Computed values

crystal, symmetry, theory, formation enthalpy [eV per atom]
Cd31CmSbTe23S8, Cm, r2SCAN+rVV10, -0.58
Sr₄ThCO₄, "I4/mmm, No. 139", r2SCAN+rVV10, -2.47